DFT results

CH₃CH(CH₃)OH* → CH₃C(CH₃)OH* + H* on Ru(0001) was studied in RPBE//rev-vdW-DF2 (remark: not checked against measurements), where its ΔE of reaction with adsorbates at infinite separation equals 0.33 eV.

the gas-phase abstraction Ru(C2H5)Cp(CO)2 + NH2 → Ru(CH3CH)Cp(CO)2 + NH3 was studied in ωB97X-D3(BJ), where its ΔS‡ (298 K, 1 bar, doublet path, vs. separated reactants) equals -141.2 J/(mol K) and its ZPE contribution to ΔH‡ relative to the separated reactants on the doublet surface equals -2.8 kJ/mol.

Within RPBE//rev-vdW-DF2, the reaction TiCl4(g) + 2 SiCl4(g) + 6 H2(g) → TiSi2(s) + 12 HCl(g) (remark: this method missed its lab check, putting depositions too far uphill) is found to have a reaction energy (electronic) of 8.60 eV, a reaction free energy ΔG(T = 200 °C, p_i = 1 bar for each gas) of 6.33 eV, a reaction free energy ΔG(T = 300 °C, p_i = 1 bar for each gas) of 5.85 eV and a reaction free energy ΔG(T = 400 °C, p_i = 1 bar for each gas) of 5.38 eV.

Within r²SCAN+rVV10, wurtzite ZnO doped with 41.7% Ca on the cation sites (0 GPa, Zn₂₈Ca₂₀O₄₈ quasirandom supercell, single configuration) (remark: not checked against measurements) is found to have a clamped static relative permittivity perpendicular to the c axis of 8.43 and a static dielectric constant along c at fixed strain of 12.71.

The ligand transfer F* + SiHCl(CH3)2 → Cl* + SiHF(CH3)2, which hands Cl to a top Hf atom (originally bonded to 5 F and 3 O) on fluorinated (1̄11) surface of monoclinic HfO₂ with 18.3 F atoms per nm² (1.31 nm² slab cell) was studied in rev-vdW-DF2//r²SCAN+rVV10 (remark: not checked against measurements; the starting site has a lower form; the surface is metastable, as it has a lower form), where its adsorption energy before reaction (negative if bound) equals -0.52 eV and its final-state energy before desorption, relative to the separated reactants equals 0.68 eV.

Within ωB97M(2)//PBE0-D3(BJ), the gas-phase reaction Se(SiMe3)2 → Se(SiMe3) + SiMe3 is found to have a bond dissociation energy at 298 K (as an enthalpy) of 352.9 kJ/mol.

Within hybrid DFT (HSE06), C_Si-S_Si in diamond cubic Si (space group Fd3̄m) (charge +1, spin 1/2, about C3v symmetry, nucleus: S with 3 Si at 2.30 to 2.31 Å, part of the defect, 3.21 Å from the atom with the most spin) (remark: sensitive to the k-mesh; the isotropic part lacks core polarization) is found to have a smallest-magnitude principal component of A(³³S) of 25.9 MHz, a principal component of A(³³S) with the second-largest magnitude of 25.9 MHz and a ³³S principal hyperfine coupling constant of largest magnitude of 29.8 MHz.

Within PBEsol + Boltzmann transport with electron-phonon scattering, cubic YAl (space group Pm3̄m) (remark: the same calculation in r2SCAN missed its lab check; the phonons aren't converged) is found to have a phonon-limited electrical resistivity at 295 K of 20.7 uOhm cm and a carrier mean free path of the electrons at 295 K, as the ρλ product over the electron-phonon resistivity of 11.2 nm.

The band of the Ga-O stretch of OH bonded to Ga (one mode per cell) at the reacting site after the step H2O(g) → OH* + H* (at two bonded surface atoms (bare Ga and bare N)) on clean GaN(10-10) (1.3 nm² per periodic cell) was studied in DFT-PBEsol (remark: not checked against measurements; the product may have lower forms; rough, from few k-points), where its IR intensity per cell summed over both in-plane directions equals 10 km/mol.

the neutral F loss channel in DEA to gaseous (COF)₂ leaving OCFCO⁻ as a loosely bound complex (parent molecule: oxalyl fluoride) was studied in PBE0-D3(BJ)//ωB97X-D3(BJ) (remark: not checked against measurements), where its 0 K thermochemical threshold energy equals 3.06 eV.

Cu_Y in cubic Y₂O₃ (most stable configuration of each charge state) was studied in hybrid DFT (HSE06) (remark: the supercell may bias an open shell's anisotropy; not checked against measurements), where its ΔE^f (q = 0, hydrostatic, ΔV/V_0 = -1.5%) equals -179 meV, its ΔE^f (q = 0, hydrostatic, ΔV/V_0 = +1.5%) equals 166 meV, its strain-induced change in formation energy of the defect in charge state 0, most favourable orientation, (001) biaxial strain of -2% equals -256 meV, its strain-induced change in formation energy of the defect in charge state 0, most favourable orientation, (001) biaxial strain of +2% equals 212 meV, its strain-induced shift in formation energy for the lowest-energy defect orientation, uniaxial stress along [110], -1% strain, q = 0 equals -65 meV and its strain-induced shift in formation energy for the lowest-energy defect orientation, uniaxial stress along [110], +1% strain, q = 0 equals 29 meV.

water-induced Si–Sn bond scission in aqueous SiH₂(OH)-SnH₃ (a molecular model of SiGeSn) (neat H₂O, direct path not via an adduct, 3 added explicit H₂O) was studied in ωB97M-V/SMD//B3LYP-D4 (remark: this method missed its lab check), where its maximum Gibbs energy rise from the reactants or any minimum to a later transition state at 25 °C equals 56.0 kJ/mol and its log10 of the per-bond transition state theory rate in s⁻¹ at 25 °C in pure H2O equals 3.0.

Within HSE06 on r²SCAN+rVV10 geometries, an unsupported (100) nanosheet comprising 5 cationic layers of orthorhombic Pca21-ZrO₂ (polar axis: c, adsorbates: none) (remark: not checked against measurements; it may have no barrier to the lower form; only metastable; the k-mesh can miss a band edge) is found to have a χ (bulk CBM, two-surface average) of 3.01 eV.

the gas-phase dissociative ionization e⁻ + Et2S → CH3CH2SCH2 + CH3⁺ + 2 e⁻ (parent molecule: diethyl sulfide) was studied in PBE0-D3(BJ)//ωB97X-D3(BJ) (remark: not checked against measurements), where its 0 K thermochemical threshold energy equals 13.34 eV.

Within HSE06 ΔSCF on r²SCAN geometries, an O atom (neighbours Ga at 1.83 Å (which has 4 O), Ga at 1.86 Å (3 O), In at 2.21 Å (6 O); 2.3 Å from the defect) at an O vacancy (charge 0; the missing O was bonded to 3 Ga; nearest metals Ga at 1.6 Å, Ga at 1.7 Å, Ga at 2.4 Å, Ga at 2.8 Å and Ga at 3.2 Å) in amorphous InGaZnO_x (In/Ga/Zn molar ratio 1/4/1) (remark: not checked against measurements; a learned potential made the glass) is found to have an O 1s core-level shift (CLS) from the mean O binding energy in the pristine film of 0.00 eV.

Within B3LYP-D4/C-PCM, Si-C bond breaking by acid hydrolysis (H₃O⁺, aqueous) in the Si(OSiH₃)₃-CH₃ cluster model of a low-dielectric-constant organosilicate (with 3 extra water molecules treated explicitly, 1 mol L⁻¹ etchant, direct pathway involving no adduct) (remark: this method missed its lab check; probably too high, as the hydronium must stay beside the bond) is found to have a Gibbs free energy rise ΔG (25 °C, between the two barrier-defining points of ωB97M-V) of 201.0 kJ/mol.

Within r²SCAN+rVV10, a free-standing (-201) film of 6 cation layers cut from β (C2/m) Ga2O3 (indexed on a 12.2 × 3.0 × 5.8 Å cell, 2×1 cell, with 1 NH3 taken up on each face per 45 Å² cell) (remark: not checked against measurements; sensitive to the arrangement of H; the k-mesh can miss a band edge) is found to have an E_vac − E_CBM(bulk) at the surface with the higher vacuum level of 2.47 eV and a bulk-based EA of the surface with the lower E_vac of 2.43 eV.

Within HSE06 on r²SCAN geometries, an O atom (bonded to 1 In, 1 Ga and 2 Zn; 2.64 Å from the defect) at an O vacancy holding two H (charge 0; as two H on metals; the missing O was bonded to 1 Ga and 3 Zn; nearest metals Zn at 1.7 Å, Zn at 1.9 Å, Zn at 2.5 Å, Ga at 3.1 Å and In at 3.4 Å) in amorphous-phase InGaZnO₄ (remark: such values missed their lab check; a learned potential made the glass; the sign means little, as η is near 1) is found to have a C_Q (e²qQ/h) of ¹⁷O of -2.00 MHz.

Within transition-state theory with Eckart tunneling on r²SCAN-D4//ωB97X-D3(BJ), the gas-phase reaction SiCl3(CH2CH2CH3) + Si(OH)3(Si(OH)3) → Si(OH)3(SiCl2(CH2CH2CH3)) + SiCl(OH)3 (second reactant: a molecular model of an oxygen vacancy, which is an Si-Si bond; surface modeled: silica) (remark: not checked against measurements; another of the model's groups binds in the highest saddle, which may lie too low) is found to have a log10 rate constant (cm3 molecule-1 s-1, 100 °C, high-P limit) of -44.3, a log10 rate constant (cm3 molecule-1 s-1, 200 °C, high-P limit) of -38.7, a log10 rate constant (cm3 molecule-1 s-1, 300 °C, high-P limit) of -35.0 and a log10 rate constant (cm3 molecule-1 s-1, 400 °C, high-P limit) of -32.4.

Within rev-vdW-DF2, SiH₂* → SiH* + H* on Ni(111) (remark: this method missed its lab check) is found to have an activation energy from the adsorbed reactant of 0.00 eV.

Within B2GP-PLYP-D3(BJ)//ωB97X-D3(BJ), the gas-phase dissociation Mg(NEtMe)(OH) → Mg(OH) + NEtMe (remark: not checked against measurements) is found to have a bond strength (BDE, 0 K) of 2.90 eV.

The reaction CCTBA → CO* + C11H10Co2O5* (dissociative adsorption) on bare (0001)-oriented α-Al₂O₃ substrate (in-plane supercell area 1.37 nm²) was studied in HSE06-D3(BJ)//r²SCAN+rVV10 (remark: not checked against measurements), where its reaction energy relative to the separated reactants equals -0.43 eV and its reaction energy ΔE, separated reactants → product, at the most favorable site found equals -1.14 eV.

Within r²SCAN on HSE06 geometries, Pᵢ in cubic InP (space group F4̄3m) (charge 0, spin 1/2, about Cs symmetry, nucleus: P with 4 In at 2.55 to 2.58 Å, 3.4 Å from the atom with the most spin, mean of 2 alike) (remark: the isotropic part lacks core polarization) is found to have an isotropic hfcc a(³¹P) of 86.1 MHz and a ³¹P dipolar HFC A_dip (A∥ = A_iso + 2A_dip) of 7.00 MHz.

polar orthorhombic (Pca21) ZrO2 with Gd on 6.25% of the cation sites, Ge on 3.12% of the cation sites and compensating vacancies on 1.56% of the O sites (stress-free, one quasi-random Zr29Gd2GeO63 cell, single domain, axis 1 the long one and 3 along the polarization as counted from fluorite) was studied in r²SCAN+rVV10 (remark: not checked against measurements), where its e31 equals -0.87 C m⁻², its e32 equals -1.58 C m⁻², its e15 equals 0.10 C m⁻² and its e24 equals 0.84 C m⁻².

Within RPBE//r²SCAN+rVV10, the reaction H* + H* → H2(g) (recombinative desorption) at the two atoms of one dimer (Si-H and Si-H) on Si(001)-(2×1):H with a single Sb atom directly beneath the reaction site (in-plane supercell area 2.36 nm²) (remark: not checked against measurements) is found to have a reaction energy to the separated products of 0.94 eV, a surface reaction energy excluding product desorption of 0.98 eV and an energy of desorption of the gaseous product of -0.04 eV.

Within PBEsol ΔSCF on r²SCAN+rVV10 geometries, a C atom (bonded to H, 2 C and Ru; one of 5 alike) of gaseous dicarbonyl(cyclopentadienyl)(ethyl)ruthenium (RuCpEt(CO)2) (free molecule) (remark: its lab check passed, but lacked some of these elements) is found to have a binding energy E_b of the carbon 1s level with respect to the vacuum level on a scale anchored to one measured peak of 290.87 eV and a C 1s binding energy shift relative to C bonded to 4 H in gas-phase CH₄ of 0.03 eV.

Within TASK on r²SCAN geometries, the P63mc phase of ZnO incorporating 2.6×10²¹ H atoms per cm³ in place of 6.25% of its O atoms (neutral dopants in a periodic supercell, lattice constants fixed at the undoped r2SCAN values, 3m site symmetry, without SOC) (remark: not checked against measurements; another form is close in energy, and other methods may prefer it; the mass is rough, as the band is strongly mixed) is found to have a v_doped/v_undoped (band velocity at the Fermi surface, supercell folding corrected) of 0.47.

the aqueous cleavage of the Si-O bond of Si(CH3)3-OSi(OH)3 (a cluster model of a silylated oxide or low-k film) by water (neat H₂O, direct path not via an adduct, 3 added explicit H₂O) was studied in ωB97M-V/SMD//B3LYP-D4 (remark: this method missed its lab check), where its ΔG(separated reactants → reactant complex) at 25 °C equals 8.6 kJ/mol, its activation free energy with respect to the isolated reactants at 25 °C (Si–O scission with new Si–O bond formation and 3 H transfers) equals 144.5 kJ/mol and its ΔG(separated reactants → product complex) at 25 °C equals 24.8 kJ/mol.

an O vacancy near the interface of amorphous HfO2 on amorphous In2O3 (0.5 Å into the amorphous In2O3 from interface 2, total charge 0, reaction: the O vacancy + H2 → 2 H on its cations) was studied in hybrid DFT (HSE06) (remark: one path at one site in one model; may include a change elsewhere in the stack; not checked against measurements), where its reverse energy barrier equals 0.48 eV.

water-induced Ga–As bond scission in aqueous Ga(OH)₂(H₂O)-AsH₂ (a molecular model of GaAs) (3 extra explicit H2O, pure water, hydrolysis reaction) was studied in DLPNO-CCSD(T)/CBS//B3LYP-D4 plus ωB97M-V/SMD solvation (remark: this method missed its lab check; includes the metal's uptake of water; the metal may hold too few waters), where its ΔG(separated reactants → reactant complex) at 25 °C equals 6.0 kJ/mol, its Gibbs free energy of the first transition state (H transfer) relative to the separated reactants at 25 °C equals 86.8 kJ/mol, its ΔG(separated reactants → intermediate) at 25 °C (bond intact, no new groups on the metal other than aqua ligands) equals 38.0 kJ/mol and its ΔG(separated reactants → product complex) at 25 °C equals 7.7 kJ/mol.

Within ωB97X-D3(BJ) (ωB97X-V for some structures), the gas-phase oxidative addition Ru(cymene) + H2O → RuH(cymene)(OH) (cymene: p-cymene) is found to have a ΔS‡(298 K, 1 bar) relative to separated reactants on the singlet surface of -163.9 J/(mol K) and a ZPE contribution to ΔH‡ relative to the separated reactants on the singlet surface of -0.2 kJ/mol.

Within optB88-vdW//rev-vdW-DF2, the reaction Rh(Me-amd)(CO)2(g) + NH3(g) → Rh(s) + 3 HCN(g) + 2 CO(g) + 5/2 H2(g) + CH4(g) (Me-amd: N,N'-dimethylacetamidinate) (remark: this method missed its lab check, putting depositions too far uphill) is found to have a reaction energy (electronic) of 5.70 eV, a reaction free energy ΔG(T = 200 °C, p_i = 1 bar for each gas) of 0.52 eV, a reaction free energy ΔG(T = 300 °C, p_i = 1 bar for each gas) of -0.37 eV and a reaction free energy ΔG(T = 400 °C, p_i = 1 bar for each gas) of -1.26 eV.